DFT results

Formula	Symmetry	Case	Functional	Remark	Surface energy [J/m²]
orthorhombic GePt	-	(001) slab	DFT (PBEsol)	-	1.25
Li2SnTe3	Cmc21, orthorhombic	(100) slab	r²SCAN+rVV10	-	0.27
Cu3CdAs4	I-42m	(301) surface	r²SCAN+rVV10	-	0.23
Al2GeNiO6	R3, rhombohedral	(11-26) slab	r2SCAN meta-GGA	-	1.93
NbAs2	C2/m	(10-1) surface	r2SCAN meta-GGA	-	1.06
CdTe	P42/mnm, tetragonal	(100) slab	r²SCAN+rVV10	-	0.23
GeLiTe2	R-3m, rhombohedral	(11-26) slab	r²SCAN+rVV10	-	0.36
Be4CrH4	I4/mmm, tetragonal	(110) slab, spin-unpolarized	DFT (PBEsol)	perhaps lowered by a distortion	0.54
Al19Mn7	P-3m1, trigonal	(10-11) slab	r2SCAN meta-GGA	-	1.53
ScMnNi4	F-43m	(111) surface	r2SCAN meta-GGA	-	2.15
CaFe3RuSi4Sr	P4/nmm, tetragonal	(001) slab	r2SCAN meta-GGA	-	1.20
Ba3La2O15V5	P4/mmm, tetragonal	(100) slab	r2SCAN meta-GGA	-	1.23
LiBeBi	P63mc	(10-10) surface	r²SCAN+rVV10	-	0.70
CoN2Sr2	I4/mmm, tetragonal	(110) slab	r2SCAN meta-GGA	-	0.62
Heusler Co2FeGe	Fm-3m	(331) surface	r2SCAN meta-GGA	-	2.23
B2Fe4SiW	I4/mcm, tetragonal	(101) slab	r2SCAN meta-GGA	-	2.66
columbite-type CdO6V2	-	(311) slab	r2SCAN meta-GGA	-	0.69
Fe6MoTi2	P-3m1, trigonal	(0001) slab	r2SCAN meta-GGA	-	2.49
Cr2FeP3	Pnma, orthorhombic	(001) slab	r2SCAN meta-GGA	-	1.65
GaIr2Mn4Os	I4/mmm, tetragonal	(110) slab	r2SCAN meta-GGA	-	2.32
CuZnGaSe2S	C222	(031) surface	r2SCAN meta-GGA	-	0.48
Ba2IrO6Sr	C2/m, monoclinic	(001) slab	r2SCAN meta-GGA	-	1.02
PdTl	P213	(210) surface	r2SCAN meta-GGA	-	0.71
Co3MoN4	R3m, rhombohedral	(10-11) slab	r2SCAN meta-GGA	perhaps lowered by a distortion	1.87
CdSb2Sn	P21/c, monoclinic	(011) slab	r²SCAN+rVV10	-	0.35
Ni4P2Sc	R-3m, rhombohedral	(10-17) slab, spin-unpolarized	r2SCAN meta-GGA	-	1.56
PbSn3Te4	Pm-3m, cubic	(210) slab	r²SCAN+rVV10	-	0.40
AuRe3Ta7	I4mm, tetragonal	(001) slab	r2SCAN meta-GGA	-	2.04
AlCa4IrSi2	I4/mcm, tetragonal	(100) slab	r2SCAN meta-GGA	-	0.94
Ni4Sn4Ta3	I-42m, tetragonal	(213) slab, spin-unpolarized	r2SCAN meta-GGA	-	1.89
Rh3V5	P-4m2, tetragonal	(201) slab	r2SCAN meta-GGA	-	2.67
BiHfIrPt3Sb3Sc3	R3m, rhombohedral	(21-31) slab	r2SCAN meta-GGA	may be polar	1.50